Computed values

When the lithium–lithium complex (Liᵢ–Li_Ga) in beta-Ga₂O₃ (space group C2/m) (charge 0, spin 1/2, on the Ga site with 4 O at a mean 1.84 Å, about C1 symmetry, nucleus: Li with 4 O at 1.79 to 2.10 Å, 1 Li at 2.24 Å and 1 Ga at 2.54 Å, part of the defect, 1.9 Å from the atom with the most spin) is calculated with HSE06 (remark: a lower, rearranged state exists), the smallest-magnitude principal value of the ⁷Li hyperfine tensor is -4.19 MHz, the A(⁷Li) principal value (middle in magnitude) is -4.73 MHz and the largest-magnitude principal value of the ⁷Li hyperfine tensor is 5.34 MHz.